{"compound": "In2AlSb3", "space_group": "Cm", "system": "(010) surface, 11.5 Å film", "method": "r2SCAN", "density of states within about 0.2 eV of the Fermi energy [states/eV per atom]": 0.403}
{"compound": "InSbTe₃", "space_group": "P2/m", "system": "sheet, 1 ML", "method": "r²SCAN+D3(BJ)", "remark": "doubtful: the k-mesh, or the interpolation on it, may be too coarse", "density of states within about 0.2 eV of the Fermi energy [states/eV per atom]": 0.408}
{"compound": "HfZrGa₂", "space_group": "I4₁md", "system": "(110) face, film 8.1 angstroms in thickness", "method": "PBEsol", "density of states within about 0.2 eV of the Fermi energy [states/eV per atom]": 0.875}
{"compound": "SrPt₂InSb", "space_group": "P2₁/m", "system": "(010) face, film 6.8 angstroms in thickness", "method": "TM", "density of states within about 0.2 eV of the Fermi energy [states/eV per atom]": 0.655}
{"compound": "Mn₃Si₄", "space_group": "I4/mmm", "system": "(101) face, film 8.5 angstroms in thickness", "method": "r2SCAN", "density of states within about 0.2 eV of the Fermi energy [states/eV per atom]": 0.390, "spin polarization P close to the Fermi level [%]": -34.97, "maximum local spin moment [μB]": 3.689}
{"compound": "Cu3Sn", "space_group": "I4/mmm", "system": "(100) surface, 9.6 Å film", "method": "MS-PBEl", "density of states within about 0.2 eV of the Fermi energy [states/eV per atom]": 0.295}
{"compound": "Rh₄Cu", "space_group": "R3̄m", "method": "HSE12s", "density of states within about 0.2 eV of the Fermi energy [states/eV per atom]": 0.726}
{"compound": "V₅Sn", "space_group": "Cmmm", "method": "LDA", "density of states within about 0.2 eV of the Fermi energy [states/eV per atom]": 0.950}
{"compound": "Mg₃La₄Y", "space_group": "P4/mmm", "system": "(110) face, film 13.6 angstroms in thickness", "method": "r²SCAN+SOC", "density of states within about 0.2 eV of the Fermi energy [states/eV per atom]": 1.274}
{"compound": "NiV₂Se₄", "space_group": "C2/m", "system": "(010) face, film 6.7 angstroms in thickness", "method": "r2SCAN", "density of states within about 0.2 eV of the Fermi energy [states/eV per atom]": 0.842}
{"compound": "V4Cr5", "space_group": "I4/mmm", "system": "(100) surface, 8.6 Å film", "method": "PBEsol", "density of states within about 0.2 eV of the Fermi energy [states/eV per atom]": 1.213}
{"compound": "MnFe₅Co₂", "space_group": "Cmm2", "system": "(010) face, film 9.9 angstroms in thickness", "method": "PBEsol", "remark": "doubtful", "density of states within about 0.2 eV of the Fermi energy [states/eV per atom]": 1.101, "spin polarization P close to the Fermi level [%]": -24.34, "maximum local spin moment [μB]": 2.728}
{"compound": "TaNb₉", "space_group": "P4/mmm", "method": "AM05", "density of states within about 0.2 eV of the Fermi energy [states/eV per atom]": 1.524}
{"compound": "iron disilicide", "space_group": "P4/mmm", "system": "(001) face, film 5.1 angstroms in thickness", "method": "TM", "density of states within about 0.2 eV of the Fermi energy [states/eV per atom]": 0.501}
{"compound": "elemental rubidium", "system": "(001) film, film thickness ~11 Å", "method": "r2SCAN", "remark": "doubtful", "density of states within about 0.2 eV of the Fermi energy [states/eV per atom]": 1.110}
{"compound": "SrTl₃", "space_group": "Pm3̄m", "system": "(111) face, film 8.4 angstroms in thickness", "method": "r²SCAN+SOC", "density of states within about 0.2 eV of the Fermi energy [states/eV per atom]": 0.585}
{"compound": "YTi₂Co₂", "space_group": "I4/mmm", "system": "(100) face, film 4.1 angstroms in thickness", "method": "LDA", "density of states within about 0.2 eV of the Fermi energy [states/eV per atom]": 0.977}
{"compound": "Mg₅Ga₄Al₄", "space_group": "I4/m", "system": "(100) face, film 7.7 angstroms in thickness", "method": "LDA", "remark": "doubtful", "density of states within about 0.2 eV of the Fermi energy [states/eV per atom]": 0.360}
{"compound": "Ti2NbCo3", "space_group": "Imma", "system": "(001) surface, 17.6 Å film", "method": "HSE06", "density of states within about 0.2 eV of the Fermi energy [states/eV per atom]": 0.362}
{"compound": "Sc2S", "space_group": "P4/nmm", "system": "(101) surface, 10.1 Å film", "method": "PBEsol", "density of states within about 0.2 eV of the Fermi energy [states/eV per atom]": 1.100}
{"compound": "Fe₈Si", "space_group": "I4/mmm", "system": "(101) face, film 6.2 angstroms in thickness", "method": "PBEsol", "density of states within about 0.2 eV of the Fermi energy [states/eV per atom]": 1.012, "spin polarization P close to the Fermi level [%]": -36.69, "maximum local spin moment [μB]": 2.687}
{"compound": "Fe₃Co₂", "space_group": "P4/mmm", "method": "PBEsol", "density of states within about 0.2 eV of the Fermi energy [states/eV per atom]": 0.616, "spin polarization P close to the Fermi level [%]": -34.66, "maximum local spin moment [μB]": 2.763}
{"compound": "Pd₈InAl₂", "space_group": "C2/m", "system": "(100) face, film 6.4 angstroms in thickness", "method": "HSE06", "density of states within about 0.2 eV of the Fermi energy [states/eV per atom]": 0.328}
{"compound": "Zr2CoGe", "space_group": "P21/m", "system": "(001) surface, 13.7 Å film", "method": "vdW-DF-cx", "density of states within about 0.2 eV of the Fermi energy [states/eV per atom]": 0.910}